DFT results

With r2SCAN, we obtain for ZnC2O4 (space group P21/c) a density of 3.50 g/cm³, an energy above competing phases of 81 meV/atom and a cohesive energy of 5.34 eV/atom. With r²SCAN+rVV10, we obtain for CdRa₂O₃ (space group Pnma) a density of 8.70 g/cm³, an energy above competing phases of -5 meV/atom and a cohesive energy of 4.39 eV/atom. With r²SCAN+rVV10, we obtain for TiSeS (space group Pmn2₁) a density of 4.17 g/cm³, a cohesive energy of 4.97 eV/atom and a states at Fermi level of 0.08 per eV per atom. Calculations on MoPtO₄ (space group P4/n) with r²SCAN+U yield a density of 6.03 g/cm³. Calculations on AlIn₃Tl₄S₈ (space group Cc) with r²SCAN+rVV10 yield a density of 5.59 g/cm³, an energy above competing phases of 26 meV/atom and a cohesive energy of 3.63 eV/atom. Calculations on TiAl₂Se₄ (space group P3̄m1) with r²SCAN+rVV10 yield a density of 4.20 g/cm³, an energy above competing phases of 53 meV/atom, a cohesive energy of 4.36 eV/atom and a states at Fermi level of 0.05 per eV per atom. With r²SCAN+rVV10, we obtain for NbTeSe (space group P3̄m1) a density of 6.58 g/cm³, an energy above competing phases of 21 meV/atom, a cohesive energy of 4.76 eV/atom and a states at Fermi level of 0.23 per eV per atom. Calculations on Mg₂SeS (space group P6̄m2) with r2SCAN yield a density of 3.49 g/cm³, an energy above competing phases of 44 meV/atom and a cohesive energy of 3.76 eV/atom. When SrSc2O4 (Pnma) is measured, the density is 4.59 g/cm³. Calculations on strontium scandate (space group Cmcm) with r2SCAN yield a density of 4.56 g/cm³, an energy above competing phases of 32 meV/atom and a cohesive energy of 6.63 eV/atom. Calculations on Nb6As2S7 (space group Cm) with r2SCAN yield a density of 5.69 g/cm³, a cohesive energy of 5.40 eV/atom and a states at Fermi level of 0.156 per eV per atom. Calculations on PbCdRu2O7 (space group Imma) with r2SCAN yield a density of 7.89 g/cm³, an energy above competing phases of -13 meV/atom, a cohesive energy of 4.53 eV/atom and a states at Fermi level of 0.22 per eV per atom. With r2SCAN, we obtain for CuLuBaSe₃ (space group Pnma) a density of 6.50 g/cm³ and a cohesive energy of 4.74 eV/atom. Calculations on Al₄MgAs₄Te (space group Cmc2₁) with r²SCAN+rVV10 yield a density of 3.81 g/cm³, an energy above competing phases of 34 meV/atom and a cohesive energy of 3.81 eV/atom. With r²SCAN+rVV10, we obtain for Be₃HgTe₄ (space group Pmn2₁) a density of 6.14 g/cm³, an energy above competing phases of 24 meV/atom and a cohesive energy of 3.16 eV/atom. With r²SCAN+U, we obtain for MoSi2O7 (space group Cccm) a density of 2.72 g/cm³ and an energy above competing phases of 45 meV/atom. With r2SCAN, we obtain for La3YMg2Te2Se6 (space group P21/c) a density of 4.88 g/cm³, an energy above competing phases of 71 meV/atom and a cohesive energy of 4.68 eV/atom. In experiments on Tl2Se (phase not stated), the density is 9.05 g/cm³ (298 K) and the cohesive energy is 2.37 eV per atom (heats of formation). With r²SCAN+rVV10, we obtain for dithallium selenide (space group P6₃/mmc) a density of 8.46 g/cm³, a cohesive energy of 2.88 eV/atom and a states at Fermi level of 0.036 per eV per atom. With r2SCAN, we obtain for CoAcSi₃ (space group I4mm) a density of 6.94 g/cm³, an energy above competing phases of 52 meV/atom, a cohesive energy of 4.95 eV/atom and a states at Fermi level of 0.39 per eV per atom. Calculations on Bi₂Pd₃Te₂ (space group P3m1) with vdW-DF-cx yield a density of 10.14 g/cm³, an energy above competing phases of 23 meV/atom and a states at Fermi level of 0.48 per eV per atom. Calculations on BiPb₂TlLi₈O₁₂ (space group C2) with r2SCAN yield a density of 6.85 g/cm³, an energy above competing phases of 14 meV/atom and a cohesive energy of 3.91 eV/atom. With r²SCAN+rVV10, we obtain for Os₂TaZr (space group Fm3̄m) a density of 16.42 g/cm³, a cohesive energy of 8.30 eV/atom and a states at Fermi level of 0.748 per eV per atom. Calculations on Hf4Cu3Bi (space group I4/mmm) with r2SCAN yield a density of 11.60 g/cm³, an energy above competing phases of 48 meV/atom, a cohesive energy of 5.09 eV/atom and a states at Fermi level of 0.49 per eV per atom. With r2SCAN, we obtain for Ta₄Ti₃Ba₈O₂₄ (space group P3̄m1) a density of 7.28 g/cm³, an energy above competing phases of 8 meV/atom and a cohesive energy of 6.69 eV/atom. With r2SCAN, we obtain for NbYPb₂O₆ (space group C2/c) a density of 7.92 g/cm³, an energy above competing phases of 59 meV/atom and a cohesive energy of 5.82 eV/atom. With r2SCAN, we obtain for NbMnCo2 (space group Fm-3m) a density of 8.32 g/cm³, an energy above competing phases of -70 meV/atom, a cohesive energy of 4.99 eV/atom and a states at Fermi level of 0.48 per eV per atom. Calculations on LiMnAl2 (space group P4/mmm) with r2SCAN yield a density of 3.32 g/cm³, an energy above competing phases of 50 meV/atom, a cohesive energy of 3.21 eV/atom and a states at Fermi level of 0.38 per eV per atom. With r2SCAN, we obtain for MgSmGe (space group P4/nmm) a density of 5.96 g/cm³, an energy above competing phases of 62 meV/atom and a states at Fermi level of 0.39 per eV per atom. Measurements on LaP3O9 (amorphous) find a density of 3.26 g/cm³ (melt-quenched glass). Calculations on LaP3O9 (space group C2221) with r2SCAN yield a density of 3.42 g/cm³, an energy above competing phases of -10 meV/atom and a cohesive energy of 5.78 eV/atom. With r²SCAN+rVV10, we obtain for SrAl2Si4S12 (space group P4/mcc) a density of 2.23 g/cm³, an energy above competing phases of 30 meV/atom and a cohesive energy of 4.53 eV/atom. Calculations on Rh₃Ru₃LaAs₄ (space group P6̄m2) with LDA yield a density of 10.44 g/cm³ and a states at Fermi level of 0.52 per eV per atom. With r2SCAN, we obtain for TiZr₃C₄ (space group Pm3̄m) a density of 6.17 g/cm³, an energy above competing phases of 71 meV/atom, a cohesive energy of 7.45 eV/atom and a states at Fermi level of 0.12 per eV per atom. With r2SCAN, we obtain for Fe2Al2Ge (space group C2/m) a density of 5.52 g/cm³, an energy above competing phases of 119 meV/atom, a cohesive energy of 4.16 eV/atom and a states at Fermi level of 0.50 per eV per atom.